Formula & System & Method & Remark & Segregation energy E$_{seg}$, referenced to the lowest-energy site in bulk Cu (negative means segregation is favorable) [eV] \\
\hline
fcc Cu asymmetric Σ75 grain boundary (3 $\bar{4}$ 0)/(2 $\bar{1}$1 10) (52.2°) with interstitial N & rank 1 among 90 sites, lowest MLIP energy first, solute density 1.04 nm⁻² & RPBE & not checked against measurements & -0.58 \\